Compound	Space group	Functional	Volumetric mass density [g/cm³]	E_compound − E_competing phases [meV atom⁻¹]	Energy of cohesion [eV atom⁻¹]
La3ZnGaS7	P63	r2SCAN+rVV10	4.68	-2	5.18
Al7As3S6	F222	r2SCAN+rVV10	2.89	67	4.31